First-principles data

Ba–Hg pair (neutral atoms, isolated), head-on approach along the lowest potential curve found, at the stated c.m. energy by scalar-relativistic CCSD(T) (remark: not checked against measurements) => distance of closest approach (at 3000 eV) 0.578 Å
Br–Sn pair (neutral atoms, isolated), head-on approach along the lowest potential curve found, at the stated c.m. energy by scalar-relativistic CCSD(T) (remark: not checked against measurements) => distance of closest approach (at 1 eV) 1.929 Å, distance of closest approach (at 3 eV) 1.852 Å, distance of closest approach (at 10 eV) 1.685 Å, distance of closest approach (at 30 eV) 1.459 Å, distance of closest approach (at 100 eV) 1.167 Å, distance of closest approach (at 300 eV) 0.918 Å
Zn–Pb pair (neutral atoms, isolated), head-on approach along the lowest potential curve found, at the stated c.m. energy by scalar-relativistic LDA (remark: not checked against measurements; lacks spin-orbit coupling, which matters here) => distance of closest approach (at 1 eV) 2.002 Å, distance of closest approach (at 3 eV) 1.869 Å, distance of closest approach (at 10 eV) 1.653 Å, distance of closest approach (at 30 eV) 1.419 Å, distance of closest approach (at 100 eV) 1.155 Å
Li–Ru pair (neutral atoms, isolated), head-on approach along the lowest potential curve found, at the stated c.m. energy by scalar-relativistic r2SCAN (remark: not checked against measurements) => distance of closest approach (at 1000 eV) 0.3198 Å, distance of closest approach (at 3000 eV) 0.1861 Å
O–Pt pair (neutral atoms, isolated), head-on approach along the lowest potential curve found, at the stated c.m. energy by scalar-relativistic LDA (remark: not checked against measurements) => distance of closest approach (at 300 eV) 0.686 Å, distance of closest approach (at 1000 eV) 0.4889 Å, distance of closest approach (at 3000 eV) 0.3313 Å
Ca–Cd pair (neutral atoms, isolated), head-on approach along the lowest potential curve found, at the stated c.m. energy by scalar-relativistic CCSD(T) (remark: not checked against measurements) => distance of closest approach (at 1000 eV) 0.597 Å, distance of closest approach (at 3000 eV) 0.4061 Å
H–Na pair (neutral atoms, isolated), head-on approach along the lowest potential curve found, at the stated c.m. energy by scalar-relativistic r2SCAN (remark: not checked against measurements) => distance of closest approach (at 1000 eV) 0.0943 Å
Na–Pd pair (neutral atoms, isolated), head-on approach along the lowest potential curve found, at the stated c.m. energy by scalar-relativistic LDA (remark: not checked against measurements) => distance of closest approach (at 1 eV) 1.790 Å, distance of closest approach (at 3 eV) 1.654 Å, distance of closest approach (at 10 eV) 1.436 Å, distance of closest approach (at 30 eV) 1.213 Å, distance of closest approach (at 100 eV) 0.955 Å, distance of closest approach (at 300 eV) 0.718 Å
Ar–Re pair (neutral atoms, isolated), head-on approach along the lowest potential curve found, at the stated c.m. energy by scalar-relativistic CCSD(T) (remark: not checked against measurements; lacks spin-orbit coupling, which matters here) => distance of closest approach (at 1 eV) 2.462 Å, distance of closest approach (at 3 eV) 2.053 Å, distance of closest approach (at 10 eV) 1.684 Å, distance of closest approach (at 30 eV) 1.382 Å, distance of closest approach (at 100 eV) 1.082 Å
an isolated pair of neutral F and Nb atoms, lowest electronic state found, head-on collision, by centre-of-mass energy by scalar-relativistic ωB97M-V (remark: not checked against measurements) => distance of closest approach (at 1000 eV) 0.4519 Å, distance of closest approach (at 3000 eV) 0.2956 Å
C–Nb pair (neutral atoms, isolated), head-on approach along the lowest potential curve found, at the stated c.m. energy by scalar-relativistic PBE0 (remark: not checked against measurements) => distance of closest approach (at 1000 eV) 0.3987 Å, distance of closest approach (at 3000 eV) 0.254 Å
Al–Ba pair (neutral atoms, isolated), head-on approach along the lowest potential curve found, at the stated c.m. energy by scalar-relativistic PBE0 (remark: not checked against measurements) => distance of closest approach (at 1 eV) 2.289 Å, distance of closest approach (at 3 eV) 2.068 Å, distance of closest approach (at 10 eV) 1.753 Å, distance of closest approach (at 30 eV) 1.449 Å, distance of closest approach (at 100 eV) 1.099 Å, distance of closest approach (at 300 eV) 0.801 Å
Ne–Xe pair (neutral atoms, isolated), head-on approach along the lowest potential curve found, at the stated c.m. energy by scalar-relativistic CCSD(T) (remark: the same calculation in r2SCAN missed its lab check on noble gases' repulsion below 80 eV) => distance of closest approach (at 1000 eV) 0.509 Å, distance of closest approach (at 3000 eV) 0.3379 Å
Sr–In pair (neutral atoms, isolated), head-on approach along the lowest potential curve found, at the stated c.m. energy by scalar-relativistic r2SCAN (remark: not checked against measurements) => distance of closest approach (at 1 eV) 2.389 Å, distance of closest approach (at 3 eV) 2.174 Å, distance of closest approach (at 10 eV) 1.850 Å, distance of closest approach (at 30 eV) 1.531 Å, distance of closest approach (at 100 eV) 1.198 Å, distance of closest approach (at 300 eV) 0.933 Å
an isolated pair of neutral Zn and Kr atoms, lowest electronic state found, head-on collision, by centre-of-mass energy by scalar-relativistic PBE0 (remark: not checked against measurements) => distance of closest approach (at 1000 eV) 0.596 Å, distance of closest approach (at 3000 eV) 0.4138 Å
Si–V pair (neutral atoms, isolated), head-on approach along the lowest potential curve found, at the stated c.m. energy by scalar-relativistic r2SCAN (remark: not checked against measurements; r2SCAN's free V atom has a configuration that isn't the lowest in CCSD(T)) => distance of closest approach (at 1 eV) 1.673 Å, distance of closest approach (at 3 eV) 1.576 Å, distance of closest approach (at 10 eV) 1.389 Å, distance of closest approach (at 30 eV) 1.161 Å, distance of closest approach (at 100 eV) 0.915 Å
In–Ta pair (neutral atoms, isolated), head-on approach along the lowest potential curve found, at the stated c.m. energy by scalar-relativistic ωB97M-V (remark: not checked against measurements; lacks spin-orbit coupling, which matters here) => distance of closest approach (at 1 eV) 2.199 Å, distance of closest approach (at 3 eV) 2.051 Å, distance of closest approach (at 10 eV) 1.802 Å, distance of closest approach (at 30 eV) 1.533 Å, distance of closest approach (at 100 eV) 1.232 Å
Sn–Cs pair (neutral atoms, isolated), head-on approach along the lowest potential curve found, at the stated c.m. energy by scalar-relativistic ωB97M-V (remark: not checked against measurements) => distance of closest approach (at 1000 eV) 0.744 Å, distance of closest approach (at 3000 eV) 0.534 Å
O–Y pair (neutral atoms, isolated), head-on approach along the lowest potential curve found, at the stated c.m. energy by scalar-relativistic MP2 (remark: not checked against measurements) => distance of closest approach (at 1 eV) 1.315 Å, distance of closest approach (at 3 eV) 1.279 Å, distance of closest approach (at 10 eV) 1.186 Å, distance of closest approach (at 30 eV) 1.039 Å, distance of closest approach (at 100 eV) 0.839 Å, distance of closest approach (at 300 eV) 0.644 Å
an isolated pair of neutral In and Bi atoms, lowest electronic state found, head-on collision, by centre-of-mass energy by scalar-relativistic r2SCAN (remark: not checked against measurements; lacks spin-orbit coupling, which matters here) => distance of closest approach (at 1 eV) 2.191 Å, distance of closest approach (at 3 eV) 2.046 Å, distance of closest approach (at 10 eV) 1.815 Å, distance of closest approach (at 30 eV) 1.568 Å, distance of closest approach (at 100 eV) 1.287 Å
F–Os pair (neutral atoms, isolated), head-on approach along the lowest potential curve found, at the stated c.m. energy by scalar-relativistic LDA (remark: not checked against measurements) => distance of closest approach (at 300 eV) 0.696 Å, distance of closest approach (at 1000 eV) 0.4994 Å, distance of closest approach (at 3000 eV) 0.3411 Å
Ta–Re pair (neutral atoms, isolated), head-on approach along the lowest potential curve found, at the stated c.m. energy by scalar-relativistic Hartree-Fock (remark: not checked against measurements; lacks spin-orbit coupling, which matters here) => distance of closest approach (at 3 eV) 1.911 Å, distance of closest approach (at 10 eV) 1.651 Å, distance of closest approach (at 30 eV) 1.431 Å, distance of closest approach (at 100 eV) 1.195 Å
an isolated pair of neutral P and Ge atoms, lowest electronic state found, head-on collision, by centre-of-mass energy by scalar-relativistic ωB97M-V (remark: not checked against measurements) => distance of closest approach (at 1 eV) 1.616 Å, distance of closest approach (at 3 eV) 1.550 Å, distance of closest approach (at 10 eV) 1.408 Å, distance of closest approach (at 30 eV) 1.204 Å, distance of closest approach (at 100 eV) 0.928 Å, distance of closest approach (at 300 eV) 0.702 Å
Fe–La pair (neutral atoms, isolated), head-on approach along the lowest potential curve found, at the stated c.m. energy by scalar-relativistic ωB97M-V (remark: not checked against measurements) => distance of closest approach (at 1000 eV) 0.623 Å, distance of closest approach (at 3000 eV) 0.4487 Å